First-principles data

InGaZnO₄ (IGZO) (space group P2/m, no. 10), Zn-site vacancy next to W substituting for In (V_Zn–W_In), Ga and Zn ordered in rows, charge 0, spin 1/2, on the In site with 6 O at a mean 2.19 Å, about C1 symmetry, nucleus: O with 1 Ga at 1.92 Å, 2 In at 2.16 to 2.19 Å and 1 W at 2.60 Å, 2.6 Å from the atom with the most spin / r2SCAN on HSE06 geometries (remark: sensitive to the k-mesh; rough, as it's sensitive to the k-mesh; in a test radical the isotropic part was over 25% off the all-electron value) / isotropic ¹⁷O hyperfine coupling a: -18.0 MHz / axial ¹⁷O hyperfine coupling b (A∥ = a + 2b): -1.36 MHz